According to ωB97X-D3(BJ), gaseous Cr(CO)5(NCMe)⁺ (doublet, cation of: (acetonitrile)pentacarbonylchromium) has a chromium–carbon distance (centre to ligand) of 1.982 Å, a R_Cr–N of 2.060 Å, a smallest carbon–chromium–carbon angle of 85 degrees, a θ_max(C–Cr–C) of 179 degrees, a smallest angle between Cr–C and Cr–N bonds at the same Cr atom of 89 degrees and a widest C–Cr–N angle of 180 degrees.